compound, case, method, remark, ΔE_diss(0 K) [eV]
the gas-phase dissociation ZrCpH⁺ → ZrCp + H⁺, -, ωB97M-V//ωB97X-D3(BJ), not checked against measurements; a ground state's spin is unsure, 10.76
breakup of the free negative ion SnCl3(NSi2H6)⁻ into SnCl2(NSi2H6) and Cl⁻ fragments, -, ωB97M-V//ωB97X-D3(BJ), not checked against measurements, 2.35
"anion dissociation (TiClBr3⁻ → TiBr3⁻ + Cl, gas phase)", -, ωB97M-V//ωB97X-D3(BJ), "not checked against measurements; unsure, as CCSD(T) disagrees", 4.40
gas-phase dissociation AlH2Et⁻ → AlHEt⁻ + H, -, ωB97M-V//ωB97X-D3(BJ), not checked against measurements, 2.72
gas-phase dissociation AlMeBr⁺ → AlMe⁺ + Br, -, ωB97M-V//ωB97X-D3(BJ), not checked against measurements, 3.76
gas-phase dissociation ZrCl3(NSi2H6)⁺ → ZrCl3 + NSi2H6⁺ (rearranged), -, ωB97M-V//ωB97X-D3(BJ), not checked against measurements, 0.82
the gas-phase dissociation RuHCl2⁻ → RuCl2⁻ + H, -, ωB97M-V//ωB97X-D3(BJ), not checked against measurements, 2.21
dissociation of VO⁺ into V and O⁺ in the gas phase, -, ωB97M-V//ωB97X-D3(BJ), not checked against measurements; a ground state's spin is unsure, 12.64
gas-phase dissociation Rh(MeCp)(cod)⁻ → Rh(cod)⁻ + MeCp, "cod: 1,5-cyclooctadiene", ωB97M-V//ωB97X-D3(BJ), not checked against measurements; a ground state's spin is unsure; the ion is at best metastable, 3.58
gas-phase dissociation InMe2(iBu)⁻ → InMe2 + iBu⁻, -, ωB97M-V//ωB97X-D3(BJ), not checked against measurements, 2.82
gas-phase dissociation La(vinyl)Cl2⁻ → LaCl2 + C2H3⁻, -, ωB97M-V//ωB97X-D3(BJ), not checked against measurements, 3.82
gas-phase dissociation RhCp(CO)2⁻ → RhCp(CO)⁻ + CO, -, ωB97M-V//ωB97X-D3(BJ), not checked against measurements, 1.13
the gas-phase dissociation MoCl(CO)⁺ → MoCl⁺ + CO, -, ωB97M-V//ωB97X-D3(BJ), not checked against measurements, 1.39
dissociation of gas-phase OsF5⁺ into OsF4⁺ and F, -, ωB97M-V//ωB97X-D3(BJ), not checked against measurements; a ground state's spin is unsure, 3.14
MgI⁺ formation via neutral loss of NH2 from MgI(NH2)⁺ in the gas phase, -, ωB97M-V//ωB97X-D3(BJ), not checked against measurements, 2.11
gas-phase reaction Mn(O2CH)2⁻ → Mn(O2CH) + O2CH⁻, -, ωB97M-V//ωB97X-D3(BJ), not checked against measurements; a ground state's spin is unsure, 1.98
the gas-phase dissociation AlH(NMe2)⁺ → Al(NMe2) + H⁺, -, ωB97M-V//ωB97X-D3(BJ), not checked against measurements, 8.55
gas-phase dissociation SiEtF3⁺ → SiF3⁺ + C2H5, -, ωB97M-V//ωB97X-D3(BJ), not checked against measurements, 2.44
the gas-phase dissociation BBr3(NCMe)⁻ → BBr2(NCMe) + Br⁻, NCMe: acetonitrile, ωB97M-V//ωB97X-D3(BJ), not checked against measurements, 1.12
gas-phase dissociation Ir(MeCp)(CO)⁺ → Ir(MeCp) + CO⁺, -, ωB97M-V//ωB97X-D3(BJ), not checked against measurements, 10.34
"anion dissociation (PtOF2⁻ → PtF2⁻ + O, gas phase)", -, ωB97M-V//ωB97X-D3(BJ), not checked against measurements, 2.97
reaction GeBr⁺(g) → Ge⁺(g) + Br(g), -, ωB97M-V//ωB97X-D3(BJ), not checked against measurements, 3.83
the gas-phase dissociation AlMe3(PH3)⁻ → AlMe2(PH3) + CH3⁻, -, ωB97M-V//ωB97X-D3(BJ), not checked against measurements; the ion is at best metastable; a dipole-bound anion wouldn't show in this basis, 3.38
gas-phase dissociation BMeCl⁺ → BCl + CH3⁺, -, ωB97M-V//ωB97X-D3(BJ), not checked against measurements, 5.91